DFT results

Crystal, System, Functional, Remark, Thermodynamic charge-state transition energy (+1/0) measured from the valence band top of amorphous Al2O3 [eV]
"V_O plus 2 N replacing 2 neighboring O, near the a-Al2O3/a-SiO2 heterointerface", 0.6 angstroms inside the Al2O3 (amorphous) from interface 1, TASK, one site in one model; one charge is only metastable; the glass itself may hold the carrier; a nearby site is lower; a lower state of another sort isn't counted; includes a wider rearrangement of the stack; the same calculation in HSE06 missed its lab check, -0.04